Calculated properties

Q: What does r²SCAN give for the Mg-Sc-Au-Al compound Mg₂ScAu₄Al (No. 166)?
A: The a-axis lattice constant is 4.597 Å and the cell parameter along the c axis is 23.01 Å.

Task: estimate the r²SCAN result for the point defect Ag_{Ti} (7-fold site) in Ti₃B₄ (titanium boride) (No. 12) (1 in 15).
Answer: a-axis lattice constant 4.457 Å, b 13.75 Å, cell parameter along the c axis 3.036 Å, average distance from the impurity site to the 7 nearest atoms 2.442 Å and volume change per atom 0.420 %

Task: estimate the r²SCAN result for MgPb₂SnSe₄ (magnesium lead tin selenide) (No. 12).
Answer: a-axis lattice constant 14.08 Å, b 4.211 Å, cell parameter along the c axis 7.344 Å, crystal density 6.770 g cm⁻³, average nearest-neighbor distance 2.877 Å and conventional unit-cell parameter β 100.3 °

Task: estimate the r²SCAN result for the point defect Zn_{Ga} (site 1 of 5) in Ga₅AlN₅As (No. 156) (1 in 20).
Answer: a-axis lattice constant 3.281 Å, cell parameter along the c axis 16.48 Å, average distance from the impurity site to the 4 nearest atoms 2.046 Å and volume change per atom -0.208 %